DFT results

## VCu2LiO4 (space group I-42m, No. 121)
r²SCAN+U results
bulk modulus: 97 GPa

## YGeSi (space group Cmcm, No. 63)
r2SCAN results
bulk modulus: 83 GPa

## Co2CsAs2 (space group P-3m1, No. 164)
r2SCAN results
bulk modulus: 48 GPa

## CuAgB2Se4 (space group I-4, No. 82)
r2SCAN results
bulk modulus: 88 GPa